Formula & Functional & Remark & Result \\
\hline
Nb4O5 (100) (P42/nmc)/BaTiO3 (110) (P4mm) contact & r²SCAN+rVV10 with HSE06 band edges & this method failed a lab check: a barrier's change between two metals on one substrate & n-type Schottky barrier 0.0504 eV; p-type Schottky barrier 3.23 eV \\
Ca2Ta2O7 (110) (Fd-3m)/ZrO2 (001) (P42/nmc) stack, coincidence cell 3 & r²SCAN+rVV10 & - & work of separation 1.15 J m-2; closest atomic contact across the interface 2.01 Å; interface dipole -1.41 eV \\
HfO2 with a CdPd metal gate & r²SCAN with HSE06 band edges & a learned potential made the glass; doubtful & p-type Schottky barrier 3.84 eV \\
BaSb2O6 (10-11) (P-31m)/SnTe (110) (Fm-3m) stack & r²SCAN+rVV10 & - & work of separation 0.479 J m-2; closest atomic contact across the interface 2.11 Å; interface dipole 0.126 eV \\
Nb3Ge (100) (Pm-3n)/Bi2TeO6 (010) (Cmce) stack & r²SCAN+rVV10 & - & closest atomic contact across the interface 1.93 Å; interface dipole -1.71 eV \\
LaSeF (0001) (P63/mmc)/Sc2O2S (0001) (P63/mmc) stack, coincidence cell 2 & r²SCAN+rVV10 & - & work of separation 0.450 J m-2; closest atomic contact across the interface 2.06 Å; interface dipole -0.192 eV \\
Fm-3m Ag(100) on Cmc21 Al4CO4(010), fit 2 & r²SCAN+rVV10 & this method failed a lab check: work of separation & work of separation 0.754 J m-2 \\
TiO2 (101) (rutile structure) covered by Ni (111) & r²SCAN+rVV10 & - & interface spacing 1.65 Å \\